Simulation summary

Compound  Symmetry  Case  Method  Result  observed
trigonal ScInAlN3  No. 156  neutral vacant N site (Va(N)) (next to 3 Al and 3 Sc), simulation box of 24 atoms  HSE03  theoretical widest gap near the Fermi level 1.234 eV; theoretical gap between filled and empty levels 0.000 eV  -
tetragonal MgZnO2  No. 123  (001) biaxial strain, ε_∥ = -0.75%  HSEsol  theoretical widest gap near the Fermi level 3.449 eV; theoretical gap between filled and empty levels 3.449 eV  Mg0.5Zn0.5O (alloy): band gap = 4.5 eV (film, metastable solid solution)
rock-salt silver monochloride  -  neutral vacant Ag site (Va(Ag)), simulation box of 32 atoms  r²SCAN  theoretical widest gap near the Fermi level 1.589 eV; theoretical gap between filled and empty levels 0.000 eV  undoped AgCl (Fm-3m): band gap = 3.2 eV (indirect)
rhombohedral Sc3PO7  No. 160  F atom occupying an O lattice site (F(O)) (4-fold site), 14.3% F-doped  r2SCANh  theoretical widest gap near the Fermi level 4.480 eV; theoretical gap between filled and empty levels 0.997 eV; net spin moment of the cell 1 μB; largest spin moment on one atom 0.240 μB  -
monoclinic Li5SbO5  No. 12  -  r2SCANh  theoretical widest gap near the Fermi level 4.598 eV; theoretical gap between filled and empty levels 4.598 eV  -
rhombohedral CdPtF6  No. 148  -  HSE06  theoretical widest gap near the Fermi level 4.428 eV; theoretical gap between filled and empty levels 4.428 eV  -
α-Ga4GeO8  C2/m  neutral O vacancy (next to 1 Ga and 2 Ge), 26-atom cell  PBEsol  theoretical widest gap near the Fermi level 2.433 eV; theoretical gap between filled and empty levels 2.433 eV  -
rhombohedral Pb2STe  No. 166  As atom occupying a Te lattice site (As(Te)), 25% As-doped  r²SCAN  theoretical widest gap near the Fermi level 0.503 eV; theoretical gap between filled and empty levels 0.000 eV  -